Crystal & Symmetry & Method & Result & lab value \\
\hline
Pb2MgMn2Se3Br4 & C2/m & r²SCAN+U+rVV10 & volumetric mass density 5.89 g/cc; decomposition energy (negative if stable) 33 meV/atom & - \\
CTc₇ & No. 4 & r2SCAN & volumetric mass density 10.93 g/cc; E_coh per atom 6.47 eV/atom; density of states at the Fermi energy 0.681 per eV per atom & - \\
Ti3AsSe2 & P-6m2 & r²SCAN+rVV10 & volumetric mass density 6.11 g/cc; decomposition energy (negative if stable) 55 meV/atom; E_coh per atom 5.04 eV/atom; density of states at the Fermi energy 0.71 per eV per atom & - \\
BiSe & No. 139 & rev-vdW-DF2 & volumetric mass density 7.88 g/cc; density of states at the Fermi energy 0.209 per eV per atom & BiSe (P-3m1): density 7.98 g/cm³ \\
Mg₆Pd₃Sn & No. 123 & r2SCAN & volumetric mass density 5.19 g/cc; decomposition energy (negative if stable) 84 meV/atom; E_coh per atom 3.02 eV/atom; density of states at the Fermi energy 0.37 per eV per atom & - \\
MoO₆Sc₃ & No. 148 & r²SCAN+U & volumetric mass density 4.50 g/cc; decomposition energy (negative if stable) 18 meV/atom & - \\
AlO₂Pt & No. 166 & r2SCAN & volumetric mass density 10.17 g/cc; decomposition energy (negative if stable) -9 meV/atom; E_coh per atom 5.94 eV/atom; density of states at the Fermi energy 0.12 per eV per atom & - \\
PdTiZr₂ & No. 63 & r2SCAN & volumetric mass density 7.08 g/cc; decomposition energy (negative if stable) 110 meV/atom; E_coh per atom 5.30 eV/atom; density of states at the Fermi energy 0.86 per eV per atom & - \\
BInO₂ & No. 76 & r2SCAN & volumetric mass density 4.30 g/cc; decomposition energy (negative if stable) 76 meV/atom; E_coh per atom 5.50 eV/atom & - \\
BiGe₂InTe₆ & No. 146 & r²SCAN+rVV10 & volumetric mass density 6.26 g/cc; decomposition energy (negative if stable) -3 meV/atom; E_coh per atom 3.06 eV/atom & - \\
Al₁₂Os₃Ru & No. 187 & HSE06 & volumetric mass density 6.76 g/cc; decomposition energy (negative if stable) 25 meV/atom & - \\
La2AsCl2 & R-3m & vdW-DF3-opt2 & volumetric mass density 4.81 g/cc; decomposition energy (negative if stable) 12 meV/atom; density of states at the Fermi energy 0.36 per eV per atom & - \\
AsCsMoO₈Ti & No. 2 & r2SCAN & volumetric mass density 3.75 g/cc; E_coh per atom 5.28 eV/atom & - \\
CoO₆SrTi₂ & No. 31 & r²SCAN+U & volumetric mass density 5.10 g/cc; decomposition energy (negative if stable) 63 meV/atom & - \\
AlBe₆CuSe₈ & No. 111 & HSE06 & volumetric mass density 4.43 g/cc; decomposition energy (negative if stable) 23 meV/atom & - \\
Ca₉FeO₁₀ & No. 12 & r²SCAN+U & volumetric mass density 3.57 g/cc; decomposition energy (negative if stable) 22 meV/atom & - \\
HfLi₂MgN₈Y₂Zr₃ & No. 8 & r2SCAN & volumetric mass density 6.43 g/cc; decomposition energy (negative if stable) 33 meV/atom; E_coh per atom 6.09 eV/atom; density of states at the Fermi energy 0.16 per eV per atom & - \\
N₄Nb₂Ta & No. 139 & PBEsol & volumetric mass density 9.07 g/cc; density of states at the Fermi energy 0.23 per eV per atom & - \\
P₂Pb₂Se₆ & No. 148 & r2SCAN & volumetric mass density 5.38 g/cc; decomposition energy (negative if stable) 31 meV/atom; E_coh per atom 3.14 eV/atom & P2Pb2Se6 (monoclinic, P21/c): density 6.13 g/cm³ (X-ray) \\
AsFeSe & No. 14 & r2SCAN & volumetric mass density 7.40 g/cc; decomposition energy (negative if stable) 82 meV/atom; E_coh per atom 3.56 eV/atom & density 7.24 g/cm³ (arsenopyrite type, 298 K, X-ray density) \\
Cu₃In₆Li₃S₁₄Sn₂ & No. 1 & r²SCAN+rVV10 & volumetric mass density 4.22 g/cc; decomposition energy (negative if stable) 25 meV/atom; E_coh per atom 3.77 eV/atom & - \\
Al₂Hf₃Nb₂Zr & No. 187 & r2SCAN & volumetric mass density 9.23 g/cc; decomposition energy (negative if stable) 145 meV/atom; E_coh per atom 5.74 eV/atom; density of states at the Fermi energy 0.77 per eV per atom & - \\
Cu5V2O8 & P-4 & r²SCAN+U & volumetric mass density 4.96 g/cc; decomposition energy (negative if stable) 31 meV/atom; density of states at the Fermi energy 0.26 per eV per atom & - \\
ScNiAl2 & Cmcm & r2SCAN & volumetric mass density 4.15 g/cc; decomposition energy (negative if stable) -51 meV/atom; E_coh per atom 4.65 eV/atom; density of states at the Fermi energy 0.40 per eV per atom & - \\
BeHfO₃ & No. 167 & r2SCAN & volumetric mass density 7.49 g/cc; decomposition energy (negative if stable) 125 meV/atom; E_coh per atom 7.08 eV/atom & - \\
Cd₁₂InNa & No. 226 & PBEsol & volumetric mass density 7.60 g/cc; density of states at the Fermi energy 0.31 per eV per atom & - \\
CdMg₃Po₄ & No. 121 & r²SCAN+rVV10 & volumetric mass density 5.78 g/cc; decomposition energy (negative if stable) 3 meV/atom; E_coh per atom 2.69 eV/atom & - \\
Cu2SiTe3 & Cc & r2SCAN & volumetric mass density 5.73 g/cc; decomposition energy (negative if stable) 23 meV/atom; E_coh per atom 3.32 eV/atom & Cu2SiTe3 (cubic or tetragonal): density 5.47 g/cm³ (300 K) \\
Be₆O₁₂Si₅ & No. 217 & PBEsol & volumetric mass density 2.82 g/cc; decomposition energy (negative if stable) 45 meV/atom & - \\
PtSnS & P213 & r2SCAN & volumetric mass density 9.79 g/cc; decomposition energy (negative if stable) -101 meV/atom & PtSnS (orthorhombic): density 10.06 g/cm³ (X-ray density) \\
Bi2O3 & Pbca & r²SCAN+rVV10 & volumetric mass density 8.97 g/cc; decomposition energy (negative if stable) 23 meV/atom; E_coh per atom 4.05 eV/atom & Bi2O3 (monoclinic, P21/c): density 9200 kg/m³, cohesive energy 3.573 eV per atom (0 K) \\
RuSiSe & P21/c & r2SCAN & volumetric mass density 7.00 g/cc; E_coh per atom 4.92 eV/atom & - \\